Cs2CdHgBr6 (space group P-3m1) by r²SCAN (remark: doubtful: it includes the strain energy of another functional's geometry) => ΔE_mix vs. P63/mmc CsCdBr3 and P63/mmc CsHgBr3 -0.069 meV/atom